Formula; Case; Method; Remark; lg θeq for molecular adsorption at 250 °C, with no reactions considered
SiOCH model surface of methylated a-SiO₂ (2.8 Si-CH₃/nm², 1.4 OH/nm²); pyrrole adsorbed, 10 Pa gas pressure, 1.45 nm² cell; transition-state theory on ωB97M-V//r2SCAN+rVV10; "not checked against measurements; one patch of a glass that a learned potential made; the slab may have a lower form"; -5.9